compound; space group; system; method; work function [eV]
Li₂PdGa; No. 216; (110) facet; r2SCAN; 3.77
V₃C; No. 182; (20-21) facet; r2SCAN; 3.74
Li2Sr2Nb3O10; I4/mmm; (001) surface; r2SCAN+rVV10; 2.52
Mg₂AgAl; No. 63; (011) facet; r2SCAN; 3.96
Pd₃Au₂Bi; No. 164; (10-12) facet; r2SCAN; 4.73
TaW; No. 227; (331) facet; r2SCAN; 4.30
HfZn2Al; P4/mmm; (101) surface; PBEsol; 4.10
Ta2Cu; I4/mmm; (114) surface; r2SCAN; 4.02
Er4Cu5P7; I-42m; (101) surface; r2SCAN; 4.22
Ho₃AlC₃; No. 62; (100) facet; r2SCAN+D4; 2.96
ThFe₂SiC; No. 63; (110) facet, treated as non-magnetic; PBEsol; 2.92
La3Pd4P4; Immm; (114) surface; r2SCAN; 3.43